DFT results

[r2SCAN] a-InGaZnO4 (low density, 5.24 g/cc), O atom (bonded to 2 In and 1 Zn; 2.53 Å from the defect) at interstitial H (charge -1; as H on metal; nearest metals Zn at 1.6 Å, Zn at 1.7 Å, Ga at 2.7 Å, Zn at 3.1 Å and In at 3.1 Å) (remark: such values missed their lab check; a learned potential made the glass; usually not the lowest form at this charge): ¹⁷O C_Q = 6.24 MHz, EFG asymmetry parameter η = 0.13
[transition-state theory on HSE06-D3(BJ)//r²SCAN+rVV10] OH-terminated amorphous SiO2 (4.1 OH nm⁻²), reaction O-H* + ZrCp(NMe2)3 → O-Zr(NMe2)3* + CpH (ZrCp(NMe2)3 = (cyclopentadienyl)tris(dimethylamido)zirconium), 1.45 nm² cell, gas at 10 Pa (remark: r2SCAN+rVV10 missed its lab check on sticking probabilities; a lower path may exist; one patch of a glass that a learned potential made; the saddle may be that of another motion; the slab has a lower form; with estimated vibrations): log10 of the rate constant from the adsorbed state in s⁻¹ at 250 °C = -3.7